Calculated properties

Rb2GeSe3 (C2/m) / r²SCAN+rVV10 / total magnetic moment per atom 0.0 μB per atom
LaAuSn (P6₃mc), (101̄3)-oriented surface / r2SCAN / surface formation energy 1.0 J/m2
SiO2: α-quartz with 1 N, 2 Na and 2 H added, and 1 O removed, in charge state +1, structure 9bc798 / PBEsol / E − E_start -0.05 eV
rhombohedral LaAlO₃ (R3̄c), (112̄0)-oriented surface, against: InP / r2SCAN / IP from the functional used for the slab 6.76 eV / electron affinity calculated with the slab's functional 2.38 eV